With r2SCAN, we obtain for an O atom (bonded to 2 In, 1 Ga and 1 Zn at 1.83 to 2.44 Å) in amorphous In-Ga-Zn oxide (In:Ga:Zn = 2:2:1) (defect-free, quenched sample 1) (remark: such values missed their lab check; a learned potential made the glass) a ¹⁷O quadrupole coupling constant (C_Q) of 2.89 MHz and an EFG tensor asymmetry of 0.45.